DFT-r2SCAN predicts that an O vacancy with added N near the interface of Al2SiO5 on GaN(0001) (0.8 Å into the amorphous Al2SiO5 from interface 1, the Ga face, (0001), of GaN against Al2SiO5) (remark: one site in one model; shallow levels aren't counted) has an equilibrium charge state with EF = E_VBM of GaN of 2 e and a charge state with the lowest formation energy for EF at the CBM of GaN of -1 e.
DFT-r2SCAN predicts that an N vacancy near the interface of a Si3N4 layer on the polar faces of GaN (3.9 Å into the GaN from interface 1, the Ga face, (0001), of GaN against Si3N4) (remark: one site in one model; shallow levels aren't counted) has an equilibrium charge state with EF = E_VBM of GaN of 1 e and a charge state with the lowest formation energy for EF at the CBM of GaN of 0.00 e.